HSE06 hybrid DFT run on Tl₃BiSe₄ in I4/mmm, #139 finished: bulk modulus = 41 GPa
MACE-MPA-0 (machine-learned potential) run on Ni₂Ag₂SnSb in P4mm, #99 finished: bulk modulus = 99 GPa
GGA-PBEsol run on cadmium diarsenide in I4₁22, #98, at a pressure of 4.5 GPa finished: bulk modulus = 66 GPa
MACE-MPA-0 (machine-learned potential) run on Ca₅TeSe₄ in Immm, #71 finished: bulk modulus = 45 GPa